DFT results

[r2SCAN] In3Pd4Sb in Cmmm, No. 65, on the lattice of Au4In3Sb (remark: doubtful): density of electronic states g(E) within roughly 0.2 eV on either side of the Fermi level = 0.532 states/eV per atom
[r²SCAN+rVV10] CuNi6Ru in P4/mmm, No. 123: density of electronic states g(E) within roughly 0.2 eV on either side of the Fermi level = 0.858 states/eV per atom, near-E_F spin polarization = -49.41 %, largest atomic spin magnetic moment = 1.623 μB